strained cells' levels (r²SCAN, without spin-orbit coupling) predicts that BaPd2O3 (I41/amd) (temperature: 900, bands: hse06, carriers: electrons, doping: 19) has a conduction-band deformation potential of 3.3 eV. strained cells' levels (r²SCAN, without spin-orbit coupling) predicts that In2Al2GeTe4 (C2) (temperature: 600, bands: hse06, carriers: electrons, doping: 19) has a conduction-band deformation potential of 2.6 eV. strained cells' levels (r²SCAN, without spin-orbit coupling) gives orthorhombic Cd₂BaSb₂ (Pnma) (temperature: 600, bands: hse06, carriers: electrons, doping: 19) a conduction-band deformation potential of 2.7 eV. strained cells' levels (r²SCAN, without spin-orbit coupling) gives tetragonal CdAsP (P4₁2₁2) (temperature: 600, bands: hse06, carriers: electrons, doping: 19) a conduction-band deformation potential of 2.3 eV. strained cells' levels (r²SCAN, without spin-orbit coupling) gives Tl3InSe4 (I-42m) (temperature: 600, bands: hse06, carriers: electrons, doping: 19) a conduction-band deformation potential of 1.2 eV. strained cells' levels (r²SCAN, without spin-orbit coupling) predicts that cubic AcAs (Fm3̄m) (temperature: 300, bands: hse06, carriers: electrons, doping: 19) has a conduction-band deformation potential of 4.6 eV. strained cells' levels (r²SCAN, without spin-orbit coupling) gives Se2S (P2/c) (temperature: 900, bands: hse06, carriers: electrons, doping: 19) a conduction-band deformation potential of 1.9 eV. strained cells' levels (r²SCAN, without spin-orbit coupling) gives monoclinic Al₄InAgTe₈ (C2) a conduction-band deformation potential of 2.6 eV. strained cells' levels (r²SCAN, without spin-orbit coupling) gives monoclinic ZnCu₂SiTeS₃ (Cm) a conduction-band deformation potential of 5.3 eV. strained cells' levels (r²SCAN, without spin-orbit coupling) predicts that tetragonal CdAs₂ (I4₁22) (temperature: 900, bands: hse06, carriers: electrons, doping: 19) has a conduction-band deformation potential of 3.8 eV. strained cells' levels (r²SCAN, without spin-orbit coupling) gives cubic NbAu₃Te₄ (P4̄3m) (temperature: 900, bands: hse06, carriers: electrons, doping: 19) a conduction-band deformation potential of 0.9 eV. strained cells' levels (r²SCAN, without spin-orbit coupling) gives sulvanite-type TaCu₃Te₄ (temperature: 600, bands: hse06, carriers: electrons, doping: 19) a conduction-band deformation potential of 2.0 eV. strained cells' levels (r²SCAN, without spin-orbit coupling) predicts that TlCuO (I41/a) (temperature: 900, bands: hse06, carriers: electrons, doping: 19) has a conduction-band deformation potential of 1.3 eV. strained cells' levels (r²SCAN, without spin-orbit coupling) gives YAgMgTe3 (R3m) (temperature: 600, bands: hse06, carriers: electrons, doping: 19) a conduction-band deformation potential of 1.3 eV. strained cells' levels (r²SCAN, without spin-orbit coupling) predicts that alpha-MgH₂ (temperature: 300, bands: hse06, carriers: electrons, doping: 19) has a conduction-band deformation potential of 2.2 eV. strained cells' levels (r²SCAN, without spin-orbit coupling) predicts that tetragonal InTlSe₂ (I4/mcm) (temperature: 600, bands: hse06, carriers: electrons, doping: 19) has a conduction-band deformation potential of 4.0 eV. strained cells' levels (r²SCAN, without spin-orbit coupling) predicts that trigonal Cu₂BaSiTe₄ (P3₁21) (temperature: 600, bands: hse06, carriers: electrons, doping: 19) has a conduction-band deformation potential of 1.9 eV. strained cells' levels (r²SCAN, without spin-orbit coupling) gives monoclinic ZnCu₂SiSe₂S₂ (C2) a conduction-band deformation potential of 6.6 eV. strained cells' levels (r²SCAN, without spin-orbit coupling) gives tetragonal Zn₄SbTe₂I (I4̄2m) (temperature: 900, bands: hse06, carriers: electrons, doping: 19) a conduction-band deformation potential of 6.3 eV. strained cells' levels (r²SCAN, without spin-orbit coupling) gives tetragonal Bi₈Sn₂AuRh₉Zr₆Hf₄ (P4̄) (temperature: 900, bands: hse06, carriers: electrons, doping: 19) a conduction-band deformation potential of 1.1 eV. strained cells' levels (r²SCAN, without spin-orbit coupling) predicts that Cs2NiTe2 (Pbam) (temperature: 600, bands: hse06, carriers: electrons, doping: 21) has a conduction-band deformation potential of 0.5 eV. strained cells' levels (r²SCAN, without spin-orbit coupling) predicts that rhombohedral SnGaInCdO₆ (R3) (temperature: 300, bands: hse06, carriers: electrons, doping: 19) has a conduction-band deformation potential of 7.1 eV. strained cells' levels (r²SCAN, without spin-orbit coupling) gives monoclinic ZnHgMg₂Sb₄ (P2₁) (temperature: 600, bands: hse06, carriers: electrons, doping: 19) a conduction-band deformation potential of 1.8 eV. strained cells' levels (r²SCAN, without spin-orbit coupling) predicts that PbSnSe2 (P21/c) (temperature: 600, bands: hse06, carriers: electrons, doping: 19) has a conduction-band deformation potential of 1.6 eV. strained cells' levels (r²SCAN, without spin-orbit coupling) gives orthorhombic GaCdSbS (Pmn2₁) (temperature: 900, bands: hse06, carriers: electrons, doping: 19) a conduction-band deformation potential of 6.1 eV. strained cells' levels (r²SCAN, without spin-orbit coupling) gives tetragonal AlAgSi₂As₄ (I4̄) (temperature: 600, bands: hse06, carriers: electrons, doping: 19) a conduction-band deformation potential of 4.9 eV. strained cells' levels (r²SCAN, without spin-orbit coupling) gives rhombohedral MoO₃ (R3̄) (temperature: 900, bands: hse06, carriers: electrons, doping: 19) a conduction-band deformation potential of 0.8 eV. strained cells' levels (r²SCAN, without spin-orbit coupling) predicts that ScSiSe3 (R-3) (temperature: 600, bands: hse06, carriers: electrons, doping: 19) has a conduction-band deformation potential of 1.1 eV. strained cells' levels (r²SCAN, without spin-orbit coupling) predicts that monoclinic SbTe₂ (C2/m) (temperature: 900, bands: hse06, carriers: electrons, doping: 19) has a conduction-band deformation potential of 1.9 eV. strained cells' levels (r²SCAN, without spin-orbit coupling) gives monoclinic BiGa₃InNa₃KSb₁₅ (Pm) a conduction-band deformation potential of 3.0 eV. strained cells' levels (r²SCAN, without spin-orbit coupling) gives hexagonal GaP (temperature: 900, bands: hse06, carriers: electrons, doping: 19) a conduction-band deformation potential of 5.0 eV. strained cells' levels (r²SCAN, without spin-orbit coupling) predicts that monoclinic InCsSb₄ (C2) (temperature: 600, bands: hse06, carriers: electrons, doping: 19) has a conduction-band deformation potential of 1.9 eV.